Computed values

- Na<sub>2</sub>CeCuF<sub>8</sub> in P-1, triclinic: DFT (r2SCAN) Cu–F nearest-neighbor distance 1.87 Å, Ce–F nearest-neighbor distance 2.15 Å, Na–F nearest-neighbor distance 2.27 Å
- RbCaInCl<sub>6</sub> in P-31c, trigonal: r2SCAN+rVV10 In–Cl nearest-neighbor distance 2.53 Å, Ca–Cl nearest-neighbor distance 2.73 Å, Rb–Cl nearest-neighbor distance 3.23 Å
- ZrNiPtAl in F-43m, cubic: DFT (r2SCAN) Ni–Al nearest-neighbor distance 2.72 Å, Zr–Ni nearest-neighbor distance 2.72 Å, Zr–Pt nearest-neighbor distance 2.72 Å
- BaRh<sub>2</sub>Cu in R-3m, rhombohedral: DFT (r2SCAN) Rh–Cu nearest-neighbor distance 2.54 Å, Ba–Rh nearest-neighbor distance 2.94 Å
- Nb3WS6 in P6322: DFT (r2SCAN) W–S nearest-neighbor distance 2.42 Å, Nb–S nearest-neighbor distance 2.48 Å
- Tl<sub>2</sub>Mn<sub>3</sub>O<sub>8</sub> in C2/m, monoclinic: r2SCAN+U Mn–O nearest-neighbor distance 1.90 Å, Tl–O nearest-neighbor distance 2.15 Å
- BaCuRuF<sub>7</sub> in Cc, monoclinic: DFT (r2SCAN) Cu–F nearest-neighbor distance 1.86 Å, Ru–F nearest-neighbor distance 1.94 Å, Ba–F nearest-neighbor distance 2.66 Å
- CsEuAsS3 in P21/c: r2SCAN+rVV10 As–S nearest-neighbor distance 2.24 Å, Eu–S nearest-neighbor distance 2.93 Å, Cs–S nearest-neighbor distance 3.48 Å
- Ba<sub>3</sub>Sr in Cmcm, orthorhombic: DFT (r2SCAN) closest Ba–Ba contact distance 4.31 Å, Ba–Sr nearest-neighbor distance 4.32 Å
- Bi<sub>3</sub>VO<sub>7</sub> in P-1, triclinic: DFT (r2SCAN) V–O nearest-neighbor distance 1.64 Å, Bi–O nearest-neighbor distance 2.10 Å
- Y<sub>3</sub>Pd<sub>2</sub>Si<sub>3</sub> in Cmcm, orthorhombic: DFT (r2SCAN) closest Si–Si contact distance 2.46 Å, Pd–Si nearest-neighbor distance 2.48 Å, Y–Si nearest-neighbor distance 3.00 Å
- VO(PO4) in C2/m: r2SCAN+rVV10 P–O nearest-neighbor distance 1.53 Å, V–O nearest-neighbor distance 1.55 Å
- Ni<sub>3</sub>Cr<sub>2</sub>V(PO<sub>4</sub>)<sub>6</sub> in R3, rhombohedral: r2SCAN+U P–O nearest-neighbor distance 1.48 Å, V–O nearest-neighbor distance 1.76 Å, Ni–O nearest-neighbor distance 1.93 Å, Cr–O nearest-neighbor distance 2.01 Å
- ScPdAg<sub>2</sub> in Pmmn, orthorhombic: DFT (r2SCAN) closest Ag–Ag contact distance 2.72 Å, Sc–Pd nearest-neighbor distance 2.75 Å
- C<sub>8</sub>H<sub>12</sub>N<sub>2</sub>NiO<sub>4</sub>S in Pmc2<sub>1</sub>, orthorhombic: r2SCAN+rVV10 N–H nearest-neighbor distance 1.02 Å, H–C nearest-neighbor distance 1.09 Å, closest C–C contact distance 1.39 Å, O–S nearest-neighbor distance 1.48 Å, Ni–O nearest-neighbor distance 2.04 Å
- Li10AuN3 in P-6m2: DFT (r2SCAN) Li–N nearest-neighbor distance 1.91 Å, Li–Au nearest-neighbor distance 2.85 Å
- BaSnS3 in Cmcm: r2SCAN+rVV10 Sn–S nearest-neighbor distance 2.56 Å, Ba–S nearest-neighbor distance 3.13 Å
- C<sub>28</sub>H<sub>34</sub>N<sub>4</sub>O<sub>2</sub> in P-1, triclinic: r2SCAN+rVV10 H–N nearest-neighbor distance 1.02 Å, C–H nearest-neighbor distance 1.08 Å, C–O nearest-neighbor distance 1.24 Å, C–N nearest-neighbor distance 1.36 Å, closest C–C contact distance 1.38 Å
- YMg<sub>4</sub>Co in Pmma, orthorhombic: DFT (r2SCAN) Mg–Co nearest-neighbor distance 2.68 Å, Y–Co nearest-neighbor distance 2.78 Å
- Mg2Ni3In2 in R3m: DFT (r2SCAN) Mg–Ni nearest-neighbor distance 2.57 Å, Ni–In nearest-neighbor distance 2.57 Å
- C<sub>12</sub>H<sub>12</sub>N<sub>4</sub>NiO<sub>4</sub> in Fddd, orthorhombic: r2SCAN+rVV10 N–H nearest-neighbor distance 1.01 Å, C–H nearest-neighbor distance 1.08 Å, C–O nearest-neighbor distance 1.26 Å, C–N nearest-neighbor distance 1.35 Å, Ni–N nearest-neighbor distance 2.05 Å
- WPt<sub>5</sub>Cu<sub>2</sub> in I4/mmm, tetragonal: DFT (r2SCAN) Pt–Cu nearest-neighbor distance 2.65 Å, closest Pt–Pt contact distance 2.74 Å, W–Pt nearest-neighbor distance 2.74 Å
- Pd<sub>7</sub>CuSb<sub>2</sub> in I4/mmm, tetragonal: DFT (r2SCAN) Pd–Sb nearest-neighbor distance 2.63 Å, Pd–Cu nearest-neighbor distance 2.73 Å, closest Pd–Pd contact distance 2.73 Å
- ZrNiPdAl in P6<sub>3</sub>mc, hexagonal: DFT (r2SCAN) Ni–Al nearest-neighbor distance 2.48 Å, Pd–Al nearest-neighbor distance 2.55 Å, Zr–Pd nearest-neighbor distance 2.78 Å